Simulation summary

- gas-phase reaction HfCpCl3 + SiH3NHSiH3 → Hf(N(SiH3)2)Cl3 + CpH, second reactant: a molecular model of an imide bridge; surface modeled: silicon nitride: ωB97M-V//ωB97X-D3(BJ) (remark: another of the model's groups binds in the highest saddle, which may lie too low) quantum tunnelling correction factor at 100 °C from the Eckart model for the highest transition state 3.2, quantum tunnelling correction factor at 200 °C from the Eckart model for the highest transition state 2, quantum tunnelling correction factor at 300 °C from the Eckart model for the highest transition state 1.6, quantum tunnelling correction factor at 400 °C from the Eckart model for the highest transition state 1.4
- homogeneous gas reaction RhCl₃ + SiH₂ → Rh(SiH₂Cl)Cl₂ (bond insertion): ωB97M-V//ωB97X-D3(BJ) quantum tunnelling correction factor at 100 °C from the Eckart model for the singlet pathway's highest transition state 1, quantum tunnelling correction factor at 200 °C from the Eckart model for the singlet pathway's highest transition state 1, quantum tunnelling correction factor at 300 °C from the Eckart model for the singlet pathway's highest transition state 1, quantum tunnelling correction factor at 400 °C from the Eckart model for the singlet pathway's highest transition state 1
- gas-phase protolysis Pt(MeCp)(CH3)3 + HI → Pt(CH3)3I + MeCpH, MeCpH: 1-methylcyclopentadiene: ωB97M-V//ωB97X-D3(BJ) quantum tunnelling correction factor at 100 °C from the Eckart model for the highest transition state 1.6, quantum tunnelling correction factor at 200 °C from the Eckart model for the highest transition state 1.3, quantum tunnelling correction factor at 300 °C from the Eckart model for the highest transition state 1.2, quantum tunnelling correction factor at 400 °C from the Eckart model for the highest transition state 1.1
- gas-phase reaction of Rh(CH₂CHCH₂)(CO)₂ with HCl giving the oxidative-addition product RhH(CH₂CHCH₂)Cl(CO)₂: ωB97M-V//ωB97X-D3(BJ) quantum tunnelling correction factor at 100 °C from the Eckart model for the highest transition state 1.4, quantum tunnelling correction factor at 200 °C from the Eckart model for the highest transition state 1.2, quantum tunnelling correction factor at 300 °C from the Eckart model for the highest transition state 1.1, quantum tunnelling correction factor at 400 °C from the Eckart model for the highest transition state 1.1
- bimolecular gas-phase exchange SiHCl₃ + SiH₂I₂ → SiCl₃I + SiH₃I: ωB97M-V//ωB97X-D3(BJ) quantum tunnelling correction factor at 100 °C from the Eckart model for the highest transition state 1, quantum tunnelling correction factor at 200 °C from the Eckart model for the highest transition state 1, quantum tunnelling correction factor at 300 °C from the Eckart model for the highest transition state 1, quantum tunnelling correction factor at 400 °C from the Eckart model for the highest transition state 1
- the gas-phase reaction Ti(N(CH3)2)4 + C6H5OH → Ti(OC6H5)(N(CH3)2)3 + HN(CH3)2, second reactant: a molecular model of a phenolic hydroxyl; surface modeled: an oxidised carbon mask, or a resist: ωB97M-V//ωB97X-D3(BJ) quantum tunnelling correction factor at 100 °C from the Eckart model for the highest transition state 1, quantum tunnelling correction factor at 200 °C from the Eckart model for the highest transition state 1, quantum tunnelling correction factor at 300 °C from the Eckart model for the highest transition state 1, quantum tunnelling correction factor at 400 °C from the Eckart model for the highest transition state 1
- bimolecular gas-phase exchange GaF₃ + SiH₂Cl₂ → GaHF₂ + SiHCl₂F: ωB97M-V//ωB97X-D3(BJ) quantum tunnelling correction factor at 100 °C from the Eckart model for the highest transition state 1, quantum tunnelling correction factor at 200 °C from the Eckart model for the highest transition state 1, quantum tunnelling correction factor at 300 °C from the Eckart model for the highest transition state 1, quantum tunnelling correction factor at 400 °C from the Eckart model for the highest transition state 1
- homogeneous gas-phase silylation step SiHCl₃ + Si₂H₆ → SiH₃SiCl₃ + SiH₄: ωB97M-V//ωB97X-D3(BJ) quantum tunnelling correction factor at 100 °C from the Eckart model for the highest transition state 1, quantum tunnelling correction factor at 200 °C from the Eckart model for the highest transition state 1, quantum tunnelling correction factor at 300 °C from the Eckart model for the highest transition state 1, quantum tunnelling correction factor at 400 °C from the Eckart model for the highest transition state 1
- gas-phase oxidative addition Rh(acac)(CO) + N2H4 → Rh(acac)(NH2)2(CO), acac: acetylacetonate: ωB97M-V//ωB97X-D3(BJ) (remark: spin-contaminated) quantum tunnelling correction factor at 100 °C from the Eckart model for the highest transition state 2.2, quantum tunnelling correction factor at 200 °C from the Eckart model for the highest transition state 1.6, quantum tunnelling correction factor at 300 °C from the Eckart model for the highest transition state 1.4, quantum tunnelling correction factor at 400 °C from the Eckart model for the highest transition state 1.3
- gas-phase reaction Hf(MeCp)2(CH3)2 + SiH3OH → Hf(OSiH3)(MeCp)(CH3)2 + MeCpH, second reactant: a molecular model of a lone silanol, in its smallest model; surface modeled: silica; MeCpH: 1-methylcyclopentadiene: ωB97M-V//ωB97X-D3(BJ) quantum tunnelling correction factor at 100 °C from the Eckart model for the highest transition state 2.8, quantum tunnelling correction factor at 200 °C from the Eckart model for the highest transition state 1.9, quantum tunnelling correction factor at 300 °C from the Eckart model for the highest transition state 1.5, quantum tunnelling correction factor at 400 °C from the Eckart model for the highest transition state 1.3
- gas-phase ligand exchange Ru(acac)2(CO)2 + SiH2Cl2 → Ru(acac)Cl(CO)2 + SiH2ClOC(CH3)(CHC(CH3)(O)), acac: acetylacetonate: ωB97M-V//ωB97X-D3(BJ) (ωB97X-V for some structures) quantum tunnelling correction factor at 100 °C from the Eckart model for the highest transition state 1, quantum tunnelling correction factor at 200 °C from the Eckart model for the highest transition state 1, quantum tunnelling correction factor at 300 °C from the Eckart model for the highest transition state 1, quantum tunnelling correction factor at 400 °C from the Eckart model for the highest transition state 1
- gas-phase protolysis InCp + HCOOH → In(HCOO) + CpH: ωB97M-V//ωB97X-D3(BJ) quantum tunnelling correction factor at 100 °C from the Eckart model for the highest transition state 4.6, quantum tunnelling correction factor at 200 °C from the Eckart model for the highest transition state 2.5, quantum tunnelling correction factor at 300 °C from the Eckart model for the highest transition state 1.8, quantum tunnelling correction factor at 400 °C from the Eckart model for the highest transition state 1.6